Formula & Case & Functional & Remark & 0 K thermochemical limit for the reaction [eV] \\
\hline
gas-phase dissociative electron attachment e⁻ + InCpMe → InCp⁻ (rearranged) + CH3 & - & B2GP-PLYP-D3(BJ)//ωB97X-D3(BJ) & not checked against measurements & 0.28 \\
Rh⁺ + OH⁻ ion-pair channel in electron collisions with gas-phase Rh(OH) & - & PBE0-D3(BJ)//ωB97X-D3(BJ) & not checked against measurements; an atom's spin-orbit lowering may be too small & 8.86 \\
gas-phase dissociative electron attachment e⁻ + MgCl(OEt) → Mg(OEt)⁻ + Cl & - & r²SCAN-D4//ωB97X-D3(BJ) & not checked against measurements & 3.62 \\
dissociative electron ionisation of an isolated CF2Cl2 molecule into CF2Cl⁺, atomic chlorine and 2 outgoing electrons & - & r²SCAN-D4//ωB97X-D3(BJ) & - & 11.88 \\
dissociative electron ionisation of an isolated NFCl molecule into NF⁺, atomic chlorine and 2 outgoing electrons & - & ωB97M-V//ωB97X-D3(BJ) & not checked against measurements & 14.25 \\
gas-phase dissociative ionization e⁻ + SiMe3(OPh) → SiMe3 + OPh⁺ + 2 e⁻ & - & r²SCAN-D4//ωB97X-D3(BJ) & not checked against measurements & 12.80 \\
gas-phase dissociative electron attachment e⁻ + Al(iPr)3 → Al(iPr)2⁻ + iPr & - & B2GP-PLYP-D3(BJ)//ωB97X-D3(BJ) & not checked against measurements & 1.98 \\
gas-phase dissociative electron attachment e⁻ + InMe2(OCH2CF3) → InMe(OCH2CF3)⁻ + CH3 & - & B2GP-PLYP-D3(BJ)//ωB97X-D3(BJ) & not checked against measurements & 0.54 \\
dissociative electron capture by gaseous TiCl(NH2)2 to give Ti(NH2)2 + Cl⁻ & - & ωB97M-V//ωB97X-D3(BJ) & not checked against measurements & 1.44 \\
dissociative electron capture by gaseous Si3Cl8 to give SiCl3SiClSiCl3 + Cl⁻ & parent molecule: octachlorotrisilane & ωB97M-V//ωB97X-D3(BJ) & not checked against measurements & 0.94 \\
gas-phase ion-pair process e⁻ + CH2SH → CH2⁺ + SH⁻ + e⁻ & parent molecule: sulfanylmethyl radical & r²SCAN-D4//ωB97X-D3(BJ) & not checked against measurements & 12.14 \\
the gas-phase ion-pair formation e⁻ + ReO2(NH2) → ReO2⁻ + NH2⁺ + e⁻ & - & B2GP-PLYP-D3(BJ)//ωB97X-D3(BJ) & not checked against measurements & 13.46 \\
O⁻ formation from gaseous AsOF by electron-induced ion-pair dissociation, leaving AsF⁺ & - & PBE0-D3(BJ)//ωB97X-D3(BJ) & not checked against measurements & 13.34 \\
dissociative electron ionisation of an isolated RhF6 molecule into RhF5⁺, atomic fluorine and 2 outgoing electrons & - & B2GP-PLYP-D3(BJ)//ωB97X-D3(BJ) & not checked against measurements & 14.75 \\
dissociative electron capture by gaseous SiF2ClBr to give SiF2Br + Cl⁻ & - & B2GP-PLYP-D3(BJ)//ωB97X-D3(BJ) & not checked against measurements & 1.27 \\
gas-phase dissociative electron attachment e⁻ + PH2(NEt2) → PH(NEt2) + H⁻ & - & ωB97M-V//ωB97X-D3(BJ) & not checked against measurements & 2.34 \\
gas-phase dissociative electron attachment e⁻ + AlEtCl2 → AlEtCl + Cl⁻ & - & r²SCAN-D4//ωB97X-D3(BJ) & not checked against measurements & 1.45 \\
gas-phase dissociative ionization e⁻ + c-C4H6F2 → C4H6F⁺ (SMILES F[C]1CCC1) + F + 2 e⁻ & parent molecule: 1,1-difluorocyclobutane & r²SCAN-D4//ωB97X-D3(BJ) & - & 12.17 \\
gas-phase dissociative ionization e⁻ + NEt2 → CH3CHNCH2CH3⁺ + H + 2 e⁻ & parent molecule: diethylaminyl radical & r²SCAN-D4//ωB97X-D3(BJ) & not checked against measurements & 9.68 \\
dissociative electron capture by gaseous Si2H3 to give SiH2Si + H⁻ & parent molecule: disilenyl radical & PBE0-D3(BJ)//ωB97X-D3(BJ) & not checked against measurements & 2.25 \\
gas-phase dissociative ionization e⁻ + Ir(acac)(chd) → Ir(chd)⁺ + acac + 2 e⁻ & acac: acetylacetonato, chd: 1,3-cyclohexadiene & PBE0-D3(BJ)//ωB97X-D3(BJ) & not checked against measurements & 11.16 \\
gas-phase dissociative electron attachment e⁻ + Ta(NtBu)F2 → TaF2 + NtBu⁻ & - & B2GP-PLYP-D3(BJ)//ωB97X-D3(BJ) & not checked against measurements; a ground state's spin is unsure & 6.01 \\
the gas-phase dissociative electron attachment e⁻ + B(SiH3)3 → B(SiH3)2⁻ + SiH3 & - & r²SCAN-D4//ωB97X-D3(BJ) & not checked against measurements & 1.46 \\
gas-phase dissociative ionization e⁻ + IrCp(C2Me2)(CO) → Ir(C2Me2)(CO)⁺ + Cp + 2 e⁻ & C2Me2: 2-butyne & B2GP-PLYP-D3(BJ)//ωB97X-D3(BJ) & not checked against measurements & 11.01 \\